compound & symmetry & system & method & remark & result \\
\hline
TiTa(PO4)3 & R3c & - & DFT (r2SCAN) & signs depend on the cell's orientation & electro-optic tensor element r$_{33}$ -1.20 pm/V; electro-optic tensor element r$_{22}$ 0.79 pm/V; electro-optic tensor element r$_{13}$ 0.67 pm/V; electro-optic tensor element r$_{51}$ 0.42 pm/V \\
ordered Sn$_{0.25}$Ge$_{0.75}$S & #6 & positive charge carriers (holes) & HSE06 + SOC & - & Seebeck coefficient S at T = 900 K and doping concentration 1e+18 cm⁻³ 717 uV/K; Seebeck coefficient S at T = 900 K and doping concentration 1e+19 cm⁻³ 521 uV/K; Seebeck coefficient S at T = 900 K and doping concentration 1e+20 cm⁻³ 324 uV/K; Seebeck coefficient S at T = 900 K and doping concentration 1e+21 cm⁻³ 141 uV/K \\
D022 NbGa$_3$ & - & electrons as charge carriers & HSE06 + SOC & - & Seebeck coefficient S at T = 600 K and doping concentration 1e+18 cm⁻³ -1 uV/K; Seebeck coefficient S at T = 600 K and doping concentration 1e+19 cm⁻³ -1 uV/K; Seebeck coefficient S at T = 600 K and doping concentration 1e+20 cm⁻³ -3 uV/K; Seebeck coefficient S at T = 600 K and doping concentration 1e+21 cm⁻³ -3 uV/K \\
AcOCl & #129 & positive charge carriers (holes) & HSE06 + SOC & - & (PF/τ)_max (300 K) 37 ×10¹⁰ W/(m K² s); (PF/τ)_max (600 K) 47 ×10¹⁰ W/(m K² s); (PF/τ)_max (900 K) 50 ×10¹⁰ W/(m K² s) \\